Computed values

thermal ALD Ir on Ir(111), pulse sequence IrCl(CO)3 → 1,3-cyclohexadiene, doses: 10 Pa for 2 s then 100 Pa for 10 s, with 5 s purges, chd: 1,3-cyclohexadiene by a mean-field microkinetic model on r2SCAN+rVV10//rev-vdW-DF2 (worse than guessing on published processes) (remark: this model missed its lab check; the model has no sink for the precursor's carbon, so any that stays limits growth; no growth of Ir; that may be false, as this functional puts deposition too far uphill; not yet steady) → net growth per cycle of iridium at a deposition temperature of 100 °C 0.041 atoms/nm²
beta-trisilicon tetranitride, Mg_Si–V_N complex, charge -2, spin 1/2, on the N site with 3 Si at a mean 1.73 Å, about Cs symmetry, nucleus: N with 2 Si at 1.66 Å and 1 Mg at 2.00 Å, 3.05 Å from the atom with the most spin by r2SCAN on HSE06 geometries (remark: the sign means little, as η is near 1) → quadrupolar coupling constant CQ for nitrogen-14 -1.49 MHz
α-quartz silicon(IV) oxide (P3_221), Li_i defect by DFT-HSE06 → shortest Li–O separation, defect charge +1 1.95 Å, shortest Li–O separation, defect charge 0 1.82 Å
thermal ALD of Rh on Rh(111) from Rh(C2H4)2Cp, then H2, doses: 10 Pa for 2 s then 100 Pa for 10 s, with 5 s purges by a mean-field microkinetic model on optB88-vdW//rev-vdW-DF2 (worse than guessing on published processes) (remark: this model missed its lab check; the model has no sink for the precursor's carbon, so any that stays limits growth; no sign that the precursor is stable) → upper temperature limit of the ALD window (scanned from 50 to 400 °C) 400 °C
an N vacancy near the interface of SiO2 on Si3N4, 0.7 Å into the amorphous Si3N4 from interface 1, at a site bonded to 3 Si by TASK (remark: one site in one model; the defect moves or rebonds away from this site; the same calculation in HSE06 missed its lab check) → E(+1/-1) − EV, with EV of amorphous Si3N4 2.58 eV
the gas-phase dissociation SiHBrI2⁺ (rearranged) → SiHBrI + I⁺ by ωB97M-V//ωB97X-D3(BJ) (remark: not checked against measurements) → ΔE of dissociation at 0 K 3.98 eV
wurtzite CdS (P63mc), Si on S's site by r2SCAN+rVV10 with HSE06 band edges (remark: an unsure finite-size correction) → (4+/2+) CTL above the VBM 0.64 eV, (4+/2+) CTL below the CBM 1.59 eV
octafluorocyclobutane adsorbed on bare amorphous InGaZnO4, non-dissociative adsorption, θ = 0.86 nm⁻² by RPBE-D3//r2SCAN+rVV10 (remark: not checked against measurements; one small patch, and a learned potential made the glass) → adsorption energy, defined as E(adsorbate/surface) − E(surface) − E(free adsorbate) -0.36 eV
H-transfer step from adsorbed CHCHC(CHC)CHCH to the Co(0001) surface, CHCHC(CHC)CHCH* → CHCHC(CHC)CHC* + H* by rev-vdW-DF2 → C-H bond length in the transition state (breaking bond) 1.69 Å, imaginary frequency of the transition state (magnitude, rigid slab) 744 cm^-1, q_Bader(ads) at the TS -1.57 e, E_ZPE(TS) − E_ZPE(IS) -0.12 eV
0.25 ML O(hcp)/Ru(0001)-(2×2), N atom (in C6H18HfN3; bonded to 2 C and Hf; one of 2 alike) of the adsorbed product of the step Hf(NMe2)4 → Hf(NMe2)3* + NMe2*, areal coverage of 0.99 per square nanometer by r2SCAN ΔSCF on r2SCAN+rVV10 geometries (remark: not checked against measurements; the product may have lower forms) → N 1s XPS binding energy shift due to initial-state effects, relative to N attached to 2 C and Hf in TDMAH vapor, with the surface's pre-adsorption work function added 1.60 eV
LiNbO3 (lithium metaniobate) (R3c), LiNbO3-type, (0001)[2-1-10] shear, other stress components relaxed by DFT-PBEsol (remark: the same calculation in r2SCAN missed its lab check) → theoretical strength in shear τth (first local maximum of the Cauchy stress) 6.94 GPa
tungsten (110) surface, bare before adsorption, with 10.6 × 10¹⁴ F atoms/cm² adsorbed, removal of one surface atom as W(g), periodic surface cell, 0.85 nm² in area by r2SCAN+rVV10 (remark: not checked against measurements; an upper bound) → minimum removal energy over the sites sampled, any ligands coming from the surface 8.37 eV
the reaction CH3C* → CH3* + C* on N-terminated ε-TaN(10-11) by optB88-vdW//rev-vdW-DF2 (remark: the same calculation in rev-vdW-DF2 missed its lab check) → forward activation barrier from the adsorbed reactant 1.74 eV
Au on Mo's site in free-standing monolayer 2H-MoTe2 by r2SCAN+rVV10 → lowest-energy charge state for a mid-gap Fermi level 0.00 e
an isolated pair of neutral K and Lu atoms, lowest electronic state found, positive if the Lu end is positive by scalar-relativistic r2SCAN → μ at 0.3 Å separation -1.53 D, μ at 0.35 Å separation -3.08 D, μ at 0.4 Å separation -2.12 D, μ at 0.45 Å separation -2.46 D, μ at 0.5 Å separation -2.75 D, μ at 0.6 Å separation -2.81 D
clean Pt(111), Si atom (in C3H9Si; bonded to 3 C, and to Pt of the surface) of the adsorbed product of the step SiMe3(NMe2) → SiMe3* + NMe2*, areal coverage of 0.94 per square nanometer by r2SCAN ΔSCF on r2SCAN+rVV10 geometries (remark: not checked against measurements; the program warned about the relaxation's electronic state; the product may have lower forms) → core-level Si 2p3/2 binding-energy shift (relative to Si bonded to N and 3 C in gaseous SiMe3(NMe2), after adding the adsorbate-free surface's work function) -0.89 eV, initial-state part of the Si 2p3/2 shift (relative to Si bonded to N and 3 C in gaseous SiMe3(NMe2), after adding the adsorbate-free surface's work function) 1.54 eV, final-state (screening) part of the Si 2p3/2 shift (relative to Si bonded to N and 3 C in gaseous SiMe3(NMe2), after adding the adsorbate-free surface's work function) -2.43 eV
cubic indium monophosphide (F-43m), V_In–H_i complex, charge -2, C3v symmetry, atom: the defect's H, with 1 P as neighbours by DFT-r2SCAN → Einstein frequency along the stiffest axis (all other atoms fixed) 2321 cm^-1, second-highest vibrational wavenumber from the single-atom partial Hessian (all other atoms frozen) 579 cm^-1, Einstein wavenumber along the softest principal axis (all other atoms fixed) 576 cm^-1
[Co(C2H7NO)2(H2O)2]²⁺ complex in water, octahedral, quartet, ligand bound by 2 alcohol OH and 2 amine N, protonated at coordinated alcohol O ×2; ligand, in any protonation state: ethanolamine by ωB97M-V/SMD//B3LYP-D4 with 12 explicit outer waters → total charge on the outer waters from IAO population analysis 0.30 e
aqueous conversion of [Pb(NH2OH)(H2O)5]²⁺ (distorted pentagonal pyramidal, singlet, ligand bound by 1 O on N, protonated at amine N) to [Pb(NH2OH)(H2O)5]²⁺ (pentagonal pyramidal, singlet, ligand bound by 1 amine N, protonated at O on N), ligand, in any protonation state: hydroxylamine by r2SCAN-D4/SMD//B3LYP-D4 with no outer waters (remark: not checked against measurements) → change in standard Gibbs free energy at 25 °C 8.2 kJ/mol
the gas-phase dissociative electron attachment e⁻ + AlMe3(OMe2) → AlMe3⁻ + Me2O by r2SCAN-D4//ωB97X-D3(BJ) (remark: not checked against measurements) → thermochemical reaction threshold ΔE(0 K) 0.78 eV
Mo (molybdenum) (Im-3m), substrate-free layer, 0.18 nm thick, parallel to the (111) plane, 2-layer slab by RPBE on rescaled r2SCAN geometries (remark: not checked against measurements) → energy ΔE above the bulk crystalline phase (T = 0 K) 3.199 eV per atom, excess energy per unit nominal surface area at 0 K 2.94 J m⁻²
B-Ta2O5 (C2/c), Pb on Ta's site by DD-RSH-CAM (remark: the carriers may be the host's own; a charge may not be stable; this method missed its lab check) → maximum stable charge state 1 e
BOI → BI + O (gas phase) by CCSD(T)//ωB97X-D3(BJ) (remark: not checked against measurements) → bond cleavage energy at 0 K 8.37 eV
amorphous HfO2 with 6.7 OH/nm², reaction O-[C4H12NSi]* + HfCp2Me2 → O-Hf(C5H5)2Me* + [C4H12NSi]Me (HfCp2Me2 = bis(cyclopentadienyl)dimethylhafnium) at a full inhibitor layer of bis(dimethylamino)dimethylsilane (bound by SiMe2(NMe2)2 + H* → SiC4H12N* + C2H7N; 1.7 per nm²), less one molecule per cell,, 1.19 nm² of surface per supercell by r2SCAN+rVV10 (remark: not checked against measurements; one patch of a glass that a learned potential made; other bonds change too) → reaction energy from the separated reactants to the adsorbed products -0.94 eV, energy of the separated products relative to the separated reactants -0.22 eV
gaseous [ZrPh4]2 by PBE0-D3(BJ) → magnitude of the dipole moment 2.78 D, E(HOMO) -6.61 eV, calculated ΔE_HOMO-LUMO 4.30 eV, zero-point vibrational energy 1894.8 kJ/mol, standard molar entropy at 298 K 1110 J/(mol K), strongest infrared absorption peak, harmonic wavenumber 3204 cm^-1
amorphous ternary oxide containing gallium and zinc in a mole ratio of 1 to 1, O atom (bonded to 2 Ga and 1 Zn; 3.33 Å from the defect) at an O vacancy holding one H (charge +1; as H on metal; the missing O was bonded to 1 Ga and 3 Zn; nearest metals Zn at 1.7 Å, Zn at 1.8 Å, Zn at 2.6 Å, Ga at 3.2 Å and Ga at 3.2 Å) by HSE06 on r2SCAN geometries (remark: such values missed their lab check; a learned potential made the glass; includes a lasting rearrangement of the glass) → ¹⁷O C_Q 6.77 MHz
the gas-phase dissociation HCOCl⁺ → ClCO + H⁺ by ωB97M-V//ωB97X-D3(BJ) (remark: not checked against measurements) → ΔE of dissociation at 0 K 5.99 eV
N DB with two Si back bonds near the Si3N4/GaN interfaces on the polar faces, 2.4 Å into the amorphous Si3N4 from interface 2, the N face, (000-1), of GaN against Si3N4, total charge 0, reaction: N-H + H′2 → N-H′ + HH′ by r2SCAN+rVV10 (remark: one path at one site in one model; an end point may not be fully relaxed; more than one step, with one saddle converged; not checked against measurements) → Ea,rev 1.16 eV
Mo_i in a-SiCN:H ([H] = 39 at.%), in charge state +1, mean value across supercells by DFT-r2SCAN (remark: the glass is a bond-switching model) → Bader atomic charge of Mo at the migration starting point 1.00 e, total magnetic moment in the initial state of migration 1.5 μB, distance from Mo to its nearest atom at the start of migration 1.73 Å, strain energy of the glass in the initial state of migration 4.83 eV
gas-phase reaction In(SiMe3)3 → In(SiMe3)2 + SiMe3 by a collision-limit estimate on CCSD(T)//PBE0-D3(BJ) (remark: not checked against measurements) → log₁₀ of the upper-bound high-pressure-limit rate coefficient in s⁻¹ at 200 °C -8.5, log₁₀ of the upper-bound high-pressure-limit rate coefficient in s⁻¹ at 300 °C -3.6, log₁₀ of the upper-bound high-pressure-limit rate coefficient in s⁻¹ at 400 °C -0.2
Sr-substituted Pbca HfO2 (antipolar orthorhombic), Sr/(all cations) = 3.12%, compensating O vacancy site fraction = 1.56%, epitaxial constraint: polar phase (111), biaxial strain -2%, orientation of lowest energy for this phase, 1 SQS, Hf31SrO63 by DFT-r2SCAN (remark: not checked against measurements) → ΔE relative to the polar Pca2_1 film -24.8 meV per formula unit
vacancy-compensated Mg-doped HfO2 (monoclinic, P21/c) with 9.38% Mg on cation sites and 4.69% vacancies on O sites, relaxed lattice parameters and positions (zero stress), one Hf29Mg3O61 SQS, no configurational averaging by DFT (LDA) → orientationally averaged static dielectric constant, clamped cell 16.3, lowest principal static κ at fixed strain 14.2, middle principal static relative permittivity at fixed strain 16.9, maximum principal value of the clamped static dielectric tensor (constant strain) 17.7